Simulation summary

According to r²SCAN+rVV10, La₃FeBi (Pm3̄m, #221) has a DOS at the Fermi level (SOC included) of 0.73 per eV per atom. According to r2SCAN, La₆PdAu₂N (P2₁/c, #14) has a net magnetization of 0.05 μ_B/atom. At the r2SCAN level, NbZnAl₂ (P4/mmm, #123) shows a bulk modulus B0 of 135 GPa. At the r2SCAN level, Ti₅Pt₆Al (Cmmm, #65) shows a ħω_p of 3.68 eV, a √⟨v_F²⟩ of 3.75 ×10⁵ m/s, a product of electrical resistivity ρ and carrier mean free path λ of 14.9 ×10⁻¹⁶ Ω m², a lowest free-carrier plasma energy of 3.65 eV, a largest principal value of ωp of 3.74 eV and a product of bulk resistivity and mean free path (ρ0λ) along the optimal axis of 13.8 ×10⁻¹⁶ Ω m².